Task: estimate the PBEsol on HSE06 geometries result for Sn on Si's site next to Zn on Si's site in diamond cubic Si in Fd-3m (charge -1, spin 1/2, about C3v symmetry, nucleus: Sn with 3 Si at 2.53 to 2.54 Å and 1 Zn at 2.66 Å, part of the defect and with the most spin).
Answer: ∫(ρ↑ − ρ↓) dV over the atom's Voronoi cell 0.228 electrons

Q: What does PBEsol on HSE06 geometries give for a titanium interstitial (Ti_i) in α-gallium(III) nitride (charge +2, spin 1, about C3v symmetry, nucleus: Ga with 4 N at 1.90 to 2.03 Å and 1 Ti at 2.65 Å, 2.65 Å from the atom with the most spin, mean of 3 alike)?
A: The ∫(ρ↑ − ρ↓) dV over the atom's Voronoi cell is 0.018 electrons.

Task: estimate the r2SCAN on HSE06 geometries result for substitutional copper on the zirconium site (Cu_Zr) in monoclinic zirconium dioxide in P2_1/c, no. 14 (charge +1, spin 1, about C1 symmetry, nucleus: Cu with 4 O at 1.80 to 1.84 Å, part of the defect, 1.84 Å from the atom with the most spin) (remark: a lower, rearranged state exists).
Answer: ∫(ρ↑ − ρ↓) dV over the atom's Voronoi cell 0.037 electrons

Task: estimate the HSE06 result for a complex of a hydrogen interstitial and substitutional boron on the silicon site (H_i–B_Si) in β-silicon nitride (charge -1, spin 1/2, about C1 symmetry, nucleus: Si with 4 N at 1.73 to 1.76 Å, 2.63 Å from the atom with the most spin) (remark: this charge is never the stable one).
Answer: ∫(ρ↑ − ρ↓) dV over the atom's Voronoi cell -0.001 electrons, PAW-sphere p spin population of the atom -0.001 electrons and atomic d spin population ρd (PAW sphere) -0.001 electrons

Q: What does PBEsol on HSE06 geometries give for interstitial H in zinc-blende SiGe in F-43m (an ordered alloy, charge 0, spin 1/2, about C3v symmetry, nucleus: H with 1 Si at 1.58 Å, part of the defect, 4.33 Å from the atom with the most spin) (remark: this charge is never the stable one; probably depends on the cell's size; sensitive to the k-mesh)?
A: The ∫(ρ↑ − ρ↓) dV over the atom's Voronoi cell is 0.013 electrons.

Task: estimate the r2SCAN on HSE06 geometries result for a complex of a nitrogen vacancy and substitutional carbon on the nitrogen site (V_N–C_N) in wurtzite aluminum nitride (charge -1, spin 1/2, about Cs symmetry, nucleus: C with 4 Al at 1.90 to 1.92 Å, part of the defect, 3.54 Å from the atom with the most spin).
Answer: ∫(ρ↑ − ρ↓) dV over the atom's Voronoi cell -0.003 electrons

Q: What does HSE06 give for substitutional germanium on the hafnium site (Ge_Hf) in zircon-type hafnium orthosilicate (charge -1, spin 1/2, about C2v symmetry, nucleus: Si with 4 O at 1.62 to 1.63 Å, 3.5 Å from the atom with the most spin, mean of 2 alike) (remark: this charge is never the stable one)?
A: The ∫(ρ↑ − ρ↓) dV over the atom's Voronoi cell is 0.006 electrons, the site-projected net spin of s character (PAW sphere) is 0.002 electrons, the PAW-sphere p spin population of the atom is 0.004 electrons and the atomic d spin population ρd (PAW sphere) is 0.002 electrons.

Q: What does DD-PBE0 on HSE06 geometries give for C on La's site in hexagonal La2O3 in P-3m1 (charge +3, spin 1, about C1 symmetry, nucleus: La with 7 O at 2.29 to 2.71 Å, 6.38 Å from the atom with the most spin) (remark: a lower, rearranged state exists; not fully relaxed)?
A: The ∫(ρ↑ − ρ↓) dV over the atom's Voronoi cell is 0.016 electrons.

Q: What does r2SCAN on HSE06 geometries give for a complex of substitutional nitrogen on the oxygen site and substitutional germanium on the indium site (N_O–Ge_In) in bixbyite indium(III) oxide (charge +1, spin 1/2, on the In site with 6 O at a mean 2.18 Å, about C1 symmetry, nucleus: In with 6 O at 2.12 to 2.29 Å, 4.06 Å from the atom with the most spin) (remark: this charge is never the stable one)?
A: The ∫(ρ↑ − ρ↓) dV over the atom's Voronoi cell is -0.001 electrons.

Task: estimate the DD-PBE0 on HSE06 geometries result for Cu on Hf's site in monoclinic HfO2 in P21/c (charge 0, spin 1/2, about C1 symmetry, nucleus: Cu with 4 O at 1.81 to 1.89 Å, part of the defect, 3.06 Å from the atom with the most spin) (remark: a lower, rearranged state exists).
Answer: ∫(ρ↑ − ρ↓) dV over the atom's Voronoi cell -0.001 electrons

Q: What does r2SCAN on HSE06 geometries give for substitutional cobalt on the gallium site (Co_Ga) in IGZO in P2/m, no. 10 (Ga and Zn ordered in rows, charge +1, spin 3/2, about Cs symmetry, nucleus: Zn with 4 O at 1.97 to 2.01 Å, 3.36 Å from the atom with the most spin, mean of 2 alike) (remark: the ground state is unsure)?
A: The ∫(ρ↑ − ρ↓) dV over the atom's Voronoi cell is 0.011 electrons.

Q: What does r2SCAN on HSE06 geometries give for a complex of a vacancy and a substitutional nitrogen dopant (V_C–N_C) in carbon in Fd-3m, no. 227 (charge -1, spin 1, about C3v symmetry, nucleus: C with 3 C at 1.49 to 1.50 Å, with the most spin, mean of 3 alike)?
A: The ∫(ρ↑ − ρ↓) dV over the atom's Voronoi cell is 0.520 electrons.

Q: What does r2SCAN on HSE06 geometries give for a complex of a hydrogen interstitial and an oxygen-on-nitrogen antisite (H_i–O_N) in sinoite (disilicon dinitride oxide) (charge +1, spin 1/2, about C1 symmetry, nucleus: Si with 1 O at 1.62 Å and 3 N at 1.72 to 1.73 Å, 2.85 Å from the atom with the most spin) (remark: this charge is never the stable one)?
A: The ∫(ρ↑ − ρ↓) dV over the atom's Voronoi cell is -0.001 electrons.

Task: estimate the r2SCAN on HSE06 geometries result for substitutional technetium on the silicon site (Tc_Si) in alpha-quartz silicon dioxide in P3_221, no. 154 (charge +2, spin 1/2, about C2 symmetry, nucleus: Si with 4 O at 1.60 to 1.64 Å, 4.39 Å from the atom with the most spin, mean of 2 alike).
Answer: ∫(ρ↑ − ρ↓) dV over the atom's Voronoi cell 0.000 electrons

Q: What does HSE06 give for B on Si's site next to O on C's site in 4H-SiC in P63mc (4H polytype, charge 0, spin 1/2, on the hexagonal site of C and the quasi-cubic site of Si, about Cs symmetry, nucleus: Si with 4 C at 1.88 to 1.90 Å, 2.64 Å from the atom with the most spin, mean of 2 alike)?
A: The ∫(ρ↑ − ρ↓) dV over the atom's Voronoi cell is 0.036 electrons, the site-projected net spin of s character (PAW sphere) is 0.004 electrons, the PAW-sphere p spin population of the atom is 0.004 electrons and the atomic d spin population ρd (PAW sphere) is 0.009 electrons.

Q: What does r2SCAN on HSE06 geometries give for O on As's site in zinc-blende GaAs in F-43m (charge 0, spin 1/2, about C3v symmetry, nucleus: Ga with 3 As at 2.46 Å, with the most spin) (remark: this charge is never the stable one)?
A: The ∫(ρ↑ − ρ↓) dV over the atom's Voronoi cell is 0.374 electrons.